Computed values

2H-MoS2 (P63/mmc), Cl on S's site next to interstitial H, 2H polytype, at the measured lattice, charge -1, Cs symmetry, local vibrational mode: the 2nd highest of 4 by DFT-r2SCAN → harm. freq. 1201 cm⁻¹, harmonic wavenumber for a supercell of 72 lattice sites with single-k-point sampling 1217 cm⁻¹, ω_harm (defect H → D) 855 cm⁻¹
(101)-oriented alpha-cristobalite SiO2 with 4.9 Q3 Si-OH surface sites per nm², band of the Hf-O stretch of OH bonded to Hf (one mode per cell) at the reacting site after the step Hf-O-H* + ZnEt2 → Hf-O-ZnEt* + C2H6 (earlier: HfCl4 binds at O-H and loses Cl as HCl, then H2O replaces the grafted group's Cl with OH, releasing HCl (three times)), computational cell 1.6 nm² in area by DFT-PBEsol (remark: such values missed their lab check in r2SCAN+rVV10; another conformer than in r2SCAN+rVV10; the product may have lower forms; less sure, as it couples to atoms that were held) → harm. freq. 605 cm⁻¹
4H-SiC (P6_3mc, no. 186), P(Si)-V(Si) associate, 4H polytype, charge -3, Cs symmetry, local vibrational mode: the 2nd highest of 3 found about its light atoms, mostly of atoms other than the defect's P, in a phonon gap by PBEsol at r2SCAN's lattice (remark: its lab check passed, but had no case like this; the defect has a further local mode, which wasn't calculated) → harm. freq. 699 cm⁻¹
β-Si3N4(0001) with 6.0 NH2 and 6.0 NH per nm², band of the antisymmetric N-H stretch of weakly hydrogen-bonded NH2 bonded to Si (2 modes per cell) at the reacting site after the step N-H* + Mo(NtBu)2(NMe2)2 → N-Mo(NtBu)2(NMe2)* + HNMe2, 1.5 nm² cell by r2SCAN+rVV10 (remark: such values missed their lab check in r2SCAN+rVV10; the product may have lower forms) → intensity-weighted harmonic frequency ΣI_iω_i/ΣI_i 3597 cm⁻¹, harmonic band position after H → D exchange 2651 cm⁻¹
amorphous InGaZnO4 with 6.9 OH per nm², band of the bend of OH bonded to two Zn (mixed with the bend of OH bonded to Ga; the higher in wavenumber of 2 such; one mode per cell) at the reacting site before the step O-H* + O-SiH3* → (O)2SiH2* + H2 (earlier: SiH3(NiPr2) binds at O-H and loses NiPr2 as HNiPr2), 1.2 nm² cell by r2SCAN+rVV10 (remark: such values missed their lab check in r2SCAN+rVV10; one small patch, and a learned potential made the glass) → harm. freq. 856 cm⁻¹
dimerized Si(100)-(2×1) slab with one Si–NH2 and one Si–H bond per dimer (all Si–NH2 on the same side of the row), band of the Si-H stretch of SiH bonded to three Si (one mode per cell) at the reacting site after the step N-H* + Hf(NEtMe)4 → N-Hf(NEtMe)3* + HNEtMe, computational cell 1.2 nm² in area by DFT-PBEsol (remark: the product may have lower forms) → harm. freq. 2088 cm⁻¹
monoclinic ZrO2, Be(Zr) defect, charge -2, C1 symmetry, local vibrational mode: the highest of 2 by DFT-r2SCAN (remark: its lab check passed, but had no case like this) → harm. freq. 1003 cm⁻¹, harmonic wavenumber after ¹⁶O → ¹⁸O isotopic substitution of one oxygen atom 1.53 Å from the defect's beryllium 994 cm⁻¹
GaN(10-10), with one OH on each top Ga and one H on each top N, band of the Ga-O stretch of OH bonded to Ga (mixed with the antisymmetric Ga-N stretch of NH bonded to three Ga; 6 modes per cell), 1.0 nm² cell by DFT-PBEsol → intensity-weighted harmonic frequency ΣI_iω_i/ΣI_i 622 cm⁻¹
wurtzite AlN, B(Al)-C(N) associate, charge +2, Cs symmetry, local vibrational mode: the 2nd highest of 2 by HSE06 at r2SCAN's lattice → harm. freq. 1030 cm⁻¹
theta-Al2O3, Ga(Al)-H(i) associate, charge +1, C1 symmetry, local vibrational mode: the 3rd highest of 3, a bend or wag of H across its bonds to O and O by HSE06 at r2SCAN's lattice → harmonic wavenumber for a supercell of 100 lattice sites with single-k-point sampling 1446 cm⁻¹
zinc-blende SiGe (F-43m), C on Si's site next to a vacancy of Si, an ordered alloy, charge -1, Cs symmetry, local vibrational mode: the 3rd highest of 3 by PBEsol at r2SCAN's lattice (remark: the ground state's spin is unsure; the cell may be too small) → harmonic wavenumber for a supercell of 64 lattice sites with single-k-point sampling 499 cm⁻¹
bare Mo(110), band of the antisymmetric deformation of CH3 bonded to O (2 modes per cell) at the reacting site before the step OMe* + H* → MeOH (earlier: MeOH dissociates at a bond to H), 1.1 nm² cell by DFT-PBEsol (remark: such values missed their lab check in r2SCAN+rVV10) → intensity-weighted harmonic frequency ΣI_iω_i/ΣI_i 1403 cm⁻¹
hydroxylated m-HfO2(-111) with 2.3 terminal and 2.3 bridging OH groups per nm², band of the umbrella of CH3 bonded to Al (one mode per cell) at the reacting site after the step O-H* + AlMe3 → O-AlMe2* + CH4, computational cell 1.3 nm² in area by DFT-PBEsol (remark: such values missed their lab check in r2SCAN+rVV10; the product may have lower forms) → harm. freq. 1160 cm⁻¹
bare Ge(100), with buckled dimers (p(2×2)), band of the Ge-O stretch of O bonded to Ge and Mo (one mode per cell) at the reacting site after the step MoO2Cl* → MoO2* + Cl* (earlier: MoO2Cl2 dissociates at its bond to Cl), 1.3 nm² cell by DFT-PBEsol (remark: the product may have lower forms) → harm. freq. 469 cm⁻¹
bare Ru(0001), band of the torsion of CH3 bonded to three Ru (mixed with the rock of CH3 bonded to three Ru; one mode per cell) at the reacting site after the step SiMe3* → SiMe2* + Me* (earlier: SiMe3(NMe2) dissociates at its bond to NMe2), 1.0 nm² cell by rev-vdW-DF2 (remark: such values missed their lab check in r2SCAN+rVV10; the product may have lower forms) → harm. freq. 467 cm⁻¹
HfZrO4 (Pc, no. 7), Al(Hf)-Si(Hf) associate, polar orthorhombic phase, Hf and Zr in alternate (001) planes, charge -1, C1 symmetry, local vibrational mode: the 3rd highest of 3 by HSE06 at r2SCAN's lattice (remark: its lab check passed, but had no case like this) → harm. freq. 856 cm⁻¹
OH/H-terminated GaAs(110) (one OH on each surface Ga, one H on each surface As), band of the skeletal bend at Mo bonded to Cl and three O (mixed with the skeletal bend at Ga bonded to three As and O; one mode per cell) at the reacting site after the step O-H* + MoO2Cl2 → O-MoO2Cl* + HCl, computational cell 1.4 nm² in area by DFT-PBEsol (remark: the product may have lower forms) → harm. freq. 326 cm⁻¹
pristine W(110), band of the C-C stretch of CH bonded to two C and Ru (the lower in wavenumber of 2 such; one mode per cell) at the reacting site after the step RuCp2 → Ru(C5H5)* + C5H5*, computational cell 1.1 nm² in area by DFT-PBEsol (remark: such values missed their lab check in r2SCAN+rVV10; the product may have lower forms) → harm. freq. 1117 cm⁻¹
zinc-blende ZnSe (F-43m), Cl on Se's site next to N on Se's site, charge 0, Cs symmetry, local vibrational mode: the 3rd highest of 4, mainly a stretch of Zn-N by DFT-r2SCAN → harm. freq. 513 cm⁻¹, harmonic wavenumber for a supercell of 64 lattice sites with single-k-point sampling 517 cm⁻¹, harmonic vibrational frequency with the defect's ¹⁴N replaced by ¹⁵N 498 cm⁻¹
zinc-blende ZnS(110), with one H2S for each top Zn, a third of them split into SH and H, band of the Zn-S stretch of SH bonded to Zn (one mode per cell) at the reacting site before the step S-H* + MoO2Cl2 → S-MoO2Cl* + HCl, 1.2 nm² cell by rev-vdW-DF2 (remark: less sure, as it couples to atoms that were held) → harm. freq. 298 cm⁻¹
MgO (Fm-3m), Ti on Mg's site next to interstitial H, charge -1, C3v symmetry, local vibrational mode: the highest of 2 by HSE06 at r2SCAN's lattice → harm. freq. 1959 cm⁻¹